InGaSe$_3$ (#9) by HSEsol => average volume per atom 26.6 A^3/atom
AgCd$_2$GaTe$_4$ (#121), under biaxial strain of -0.5% in the (001) plane by r²SCAN (remark: without LO-TO splitting) => ω$_{max}$(Γ) 195 cm-1
In3AlN2Sb2 (Cm) by optB88-vdW => DOS within ~0.4 eV of E$_F$ 0.217 states/eV per atom
Ru3Co2Al5 (P4/mmm) by rSCAN => heat of formation -0.63 eV atom⁻¹